DFT results

Within B3LYP-D4/C-PCM, Si–N bond cleavage in Si(NH2)2(OH)-NHSiH3 (a silicon nitride cluster model) by OH⁻ with N(CH3)4⁺ in aqueous solution (3 further explicit waters, etchant at 1 mol/L, its parts already together, associative path) (remark: this method missed its lab check; ωB97M-V's Si-N barriers are far below those from measured etch rates) is found to have a Gibbs energy rise at 25 °C (between the two points that set ωB97M-V's barrier) of 77.7 kJ/mol.
Within B3LYP-D4/C-PCM, the GeH(GeH3)2-H + HO2⁻ reaction (aqueous Ge–H oxidation, Ge cluster model) (4 further explicit waters, etchant at 1 mol/L, one-step oxidation) (remark: this method missed its lab check; B3LYP-D4 and ωB97M-V disagree, so the saddle may be misplaced; ωB97M-V's barriers for Ge and SiGe are far above those from measured etch rates) is found to have a Gibbs energy rise at 25 °C (between the two points that set ωB97M-V's barrier) of 98.5 kJ/mol.
Within B3LYP-D4/C-PCM, the wet-chemical oxidation by aqueous H2O2 of the Si-Si bond of Si(OH)2-Si on a Si(100)-like edge of a 10-atom Si cage cluster passivated with H (3 further explicit waters, etchant at 1 mol/L, multistep oxidation) (remark: this method missed its lab check) is found to have a Gibbs energy rise at 25 °C (between the two points that set ωB97M-V's barrier) of 81.4 kJ/mol.
the aqueous oxidation of the Si-Si bond of SiHF-Si on an edge of a ten-atom cage cut from silicon and capped with H, as on a (100) face (a cluster model of silicon) by peracetic acid (3 further explicit waters, etchant at 1 mol/L, multistep oxidation) was studied in B3LYP-D4/C-PCM (remark: this method missed its lab check; a structure keeps a stray imaginary mode), where its Gibbs energy rise at 25 °C (between the two points that set ωB97M-V's barrier) equals 59.4 kJ/mol.
the aqueous cleavage of the Ge-Ge bond of GeF3-GeH3 (a cluster model of germanium) by HF (3 further explicit waters, etchant at 1 mol/L, associative path) was studied in B3LYP-D4/C-PCM (remark: this method missed its lab check; ωB97M-V's barriers for Ge and SiGe are far above those from measured etch rates), where its Gibbs energy rise at 25 °C (between the two points that set ωB97M-V's barrier) equals 209.3 kJ/mol.
Within B3LYP-D4/C-PCM, neutral aqueous hydrolysis of Ga(OH)2(H2O)–OGa(OH)2(H2O) (a cluster mimicking Ga2O3) at the Ga–O bond (3 further explicit waters, in pure water, hydrolysis) (remark: this method missed its lab check; the metal has fewer neighbors than in many solids, so may react far more easily than its film; the metal may hold too few waters; ωB97M-V's barriers on metals are below measured ones; forms with a further bridge, which can be much lower, were left out) is found to have a Gibbs energy rise at 25 °C (between the two points that set ωB97M-V's barrier) of 40.3 kJ/mol.
Within B3LYP-D4/C-PCM, the aqueous oxidation of the In-P bond of In(OH)2(H2O)-PH2 (a cluster model of InP) by HO2⁻ (3 further explicit waters, etchant at 1 mol/L, multistep oxidation) (remark: this method missed its lab check; B3LYP-D4 and ωB97M-V disagree, so the saddle may be misplaced; the metal has fewer neighbors than in many solids, so may react far more easily than its film; the metal may hold too few waters; ωB97M-V's barriers on metals are below measured ones) is found to have a Gibbs energy rise at 25 °C (between the two points that set ωB97M-V's barrier) of 85.0 kJ/mol.
the aqueous-phase H3O⁺-promoted hydrolysis of the Si–N linkage in a Si(OSiH3)3-NHSiH3 cluster representing silicon oxynitride (3 further explicit waters, etchant at 1 mol/L, associative path) was studied in B3LYP-D4/C-PCM (remark: this method missed its lab check; ωB97M-V's Si-N barriers are far below those from measured etch rates), where its Gibbs energy rise at 25 °C (between the two points that set ωB97M-V's barrier) equals 54.0 kJ/mol.
Within B3LYP-D4/C-PCM, the aqueous cleavage of the Si-O bond of Si(OH)2F-OSiH3 (a cluster model of SiO2) by acid hydrolysis with H3O⁺ (3 further explicit waters, etchant at 1 mol/L, associative path) (remark: this method missed its lab check; probably too high, as the hydronium must stay beside the bond) is found to have a Gibbs energy rise at 25 °C (between the two points that set ωB97M-V's barrier) of 88.3 kJ/mol.
Within B3LYP-D4/C-PCM, the cleavage of the Si–Ge bond by aqueous OH⁻ in the SiH(GeH3)(SiH3)-GeH3 cluster model of SiGe (3 further explicit waters, etchant at 1 mol/L, direct path with no adduct) (remark: this method missed its lab check; ωB97M-V's barriers for Ge and SiGe are far above those from measured etch rates) is found to have a Gibbs energy rise at 25 °C (between the two points that set ωB97M-V's barrier) of 79.2 kJ/mol.
Within B3LYP-D4/C-PCM, the aqueous Si-Si bond oxidation reaction SiH2(SiH3)-SiH3 + H2SO5 (cluster model of silicon) (3 further explicit waters, etchant at 1 mol/L, its parts already together, one-step oxidation) (remark: this method missed its lab check) is found to have a Gibbs energy rise at 25 °C (between the two points that set ωB97M-V's barrier) of 110.8 kJ/mol.
Within B3LYP-D4/C-PCM, Ge–O bond breaking by HCl(aq) in the oxide of SiGe modeled as a Ge(OH)3-OSiH3 cluster (3 further explicit waters, etchant at 1 mol/L, its parts already together, associative path) (remark: this method missed its lab check) is found to have a Gibbs energy rise at 25 °C (between the two points that set ωB97M-V's barrier) of 29.6 kJ/mol.
the breaking of the Si-C bond by H2O attack on Si(OH)2F-CH3 (a molecular model of low-k organosilicate) in aqueous media (3 further explicit waters, in pure water, direct path with no adduct) was studied in B3LYP-D4/C-PCM (remark: this method missed its lab check), where its Gibbs energy rise at 25 °C (between the two points that set ωB97M-V's barrier) equals 196.1 kJ/mol.
Within B3LYP-D4/C-PCM, the aqueous cleavage of the Si-N bond of Si(OH)2-NH in the ring Si(OH)2NH(SiH2NH)2 (a cluster model of silicon nitride) by HF with H3O⁺ (3 further explicit waters, etchant at 1 mol/L, its parts already together, associative path) (remark: this method missed its lab check; ωB97M-V's Si-N barriers are far below those from measured etch rates) is found to have a Gibbs energy rise at 25 °C (between the two points that set ωB97M-V's barrier) of 24.1 kJ/mol.
Within B3LYP-D4/C-PCM, the aqueous oxidation of the Ge-Sn bond of GeH2(OH)-SnH3 (a cluster model of GeSn) by H2O2 (3 further explicit waters, etchant at 1 mol/L, one-step oxidation) (remark: this method missed its lab check; B3LYP-D4 and ωB97M-V disagree, so the saddle may be misplaced) is found to have a Gibbs energy rise at 25 °C (between the two points that set ωB97M-V's barrier) of 117.7 kJ/mol.
the aqueous cleavage of the Si-Si bond of Si(OH)3-SiH3 (a cluster model of silicon) by HF2⁻ (6 further explicit waters, etchant at 1 mol/L, associative path) was studied in B3LYP-D4/C-PCM (remark: this method missed its lab check), where its Gibbs energy rise at 25 °C (between the two points that set ωB97M-V's barrier) equals 74.9 kJ/mol.